Simulation summary

Formula & Case & Theory & Remark & Distance from O to its nearest bonded Ga neighbour [Å] & d$_{max}$(O–Ga) [Å] & Distance from surface O to the bonded Si atom of the adsorbate [Å] \\
\hline
bare β-Ga2O3(010) & surface O atom (bonded to 2 Ga, and to Si of the adsorbate; level with the adsorbate-free surface's top heavy atom) beside reacted Si2H6 (split into H5Si2 (on O) and H (on Ga)), coverage 0.73 per nm² & r2SCAN+rVV10 & the surface is metastable, as it has a lower form; other products may be lower & 1.96 & 2.00 & 1.66 \\